{"formula": "a-InGaZnO4", "case": "O atom (bonded to 1 In, 1 Ga and 1 Zn; 3.19 Å from the defect) at interstitial H (charge +1; as a hydroxyl; nearest metals Ga at 2.5 Å, Ga at 2.6 Å, In at 2.6 Å, Ga at 2.9 Å and Zn at 3.1 Å)", "xc": "LAK on r2SCAN geometries", "remark": "such values missed their lab check; a learned potential made the glass", "¹⁷O quadrupole coupling constant (C_Q) [MHz]": 3.59}